AM05 run on Ag₄PtPdY₆ (space group I4/mmm) (remark: doubtful: it includes the strain energy of another functional's geometry) finished: ΔH_mix relative to Y₃PdAg₂ (P4/mmm) and Y₃PtAg₂ (P4/mmm) = -2.343 meV per atom